First-principles data

HSE06 gives a substitutional Se atom complexed with interstitial Cl in elemental silicon-I (ground-state structure at each charge state q) (remark: it may have changed its form; a charge isn't stable at this strain) a strain-induced change in formation energy of the defect in charge state 0, most favourable orientation, (001) biaxial strain of -2% of 210 meV.